delta-NbN; revPBE+D3; lattice constant a: 4.365 Å [experiment: a = 4.42 Å (rock salt)]
hcp Zr; LAK; lattice constant a: 3.315 Å; lattice constant c: 5.239 Å [experiment: a = 3.23 Å (hexagonal)]